DFT results

Crystal & Space group & Method & Result & measured \\
\hline
CeZrF₇ & P2₁ & r²SCAN+U & density 3.92 g/cm³; energy above competing phases 28 meV/atom & - \\
Na₆ZnO₄ & P6₃mc & r²SCAN & density 3.12 g/cm³; energy above competing phases -7 meV/atom; cohesive energy 3.22 eV/atom & - \\
NaTe & Pbam & r²SCAN+rVV10 & density 4.43 g/cm³; energy above competing phases 46 meV/atom; cohesive energy 2.62 eV/atom & - \\
cubic perovskite potassium niobium oxide & - & r²SCAN & density 4.68 g/cm³; energy above competing phases 9 meV/atom; cohesive energy 5.91 eV/atom & density = 4.634 g/cm³ (cubic perovskite, calculated from crystal structure) \\
Li₃Ni₄Al₃O₁₀ & P2/m & r²SCAN+U & density 4.83 g/cm³; energy above competing phases 13 meV/atom & - \\
Rb₃Au₃Sb₂ & R3̄m & r²SCAN+rVV10 & density 7.02 g/cm³; cohesive energy 2.95 eV/atom & - \\
MnTiI₄ & R3̄m & r²SCAN+U+rVV10 & density 4.93 g/cm³; energy above competing phases 1 meV/atom & - \\
Ca2Bi2TeCl5 & P-3m1 & r²SCAN+rVV10 & density 4.43 g/cm³; cohesive energy 3.73 eV/atom & - \\
V₃PtC & Pm3̄m & r²SCAN & density 9.60 g/cm³; cohesive energy 6.01 eV/atom; states at Fermi level 0.57 per eV per atom & - \\
B2 LuZn & Pm3̄m & r²SCAN & density 9.63 g/cm³; energy above competing phases -66 meV/atom; cohesive energy 3.28 eV/atom; states at Fermi level 0.63 per eV per atom & - \\
Zr₂Nb₄Al₄C₉ & R3̄m & r²SCAN & density 5.80 g/cm³; energy above competing phases 40 meV/atom; cohesive energy 6.85 eV/atom; states at Fermi level 0.26 per eV per atom & - \\
Cs₃InSn₄ & Cmcm & r²SCAN & density 4.17 g/cm³; cohesive energy 2.50 eV/atom & - \\
MnAlSi & P4/mmm & GGA-PBE & density 4.98 g/cm³; cohesive energy 4.29 eV/atom; states at Fermi level 0.23 per eV per atom & - \\
TiTeCl₂ & C2/m & r²SCAN+U+rVV10 & density 3.60 g/cm³; energy above competing phases 66 meV/atom & - \\
PbAuI₃ & C2/m & r²SCAN & density 6.38 g/cm³; energy above competing phases 56 meV/atom; cohesive energy 2.44 eV/atom & - \\
RbIF₆ & Fm3̄m & GGA-PBE & density 2.35 g/cm³; energy above competing phases -98 meV/atom; cohesive energy 3.08 eV/atom & - \\
RbTi₃O₅N & Immm & r²SCAN+rVV10 & density 3.93 g/cm³; energy above competing phases 13 meV/atom; cohesive energy 6.38 eV/atom & - \\
PrPd4Zn2 & I4/mmm & r²SCAN & density 9.73 g/cm³; energy above competing phases 70 meV/atom; states at Fermi level 0.40 per eV per atom & - \\
tellurium(IV) oxide (TeO₂) & Pnma & r²SCAN+D4 & density 6.15 g/cm³; energy above competing phases 71 meV/atom & TeO2 (P41212): density = 5.9 g/cm³ \\
Ni₂AlSi & Fm3̄m & r²SCAN & density 6.42 g/cm³; energy above competing phases 45 meV/atom; cohesive energy 4.93 eV/atom; states at Fermi level 0.28 per eV per atom & - \\
GdSeF & P4/nmm & r²SCAN & density 7.71 g/cm³; energy above competing phases -5 meV/atom; cohesive energy 5.63 eV/atom & - \\
CaNi₃P₂ & P3̄m1 & r²SCAN & density 5.52 g/cm³; cohesive energy 4.56 eV/atom; states at Fermi level 0.483 per eV per atom & - \\
Rb₄BiSbCl₁₂ & R3̄m & r²SCAN+rVV10 & density 3.45 g/cm³; energy above competing phases 12 meV/atom; cohesive energy 3.02 eV/atom & - \\
Cs₂NiVF₆ & Fm3̄m & r²SCAN+U & density 5.36 g/cm³ & - \\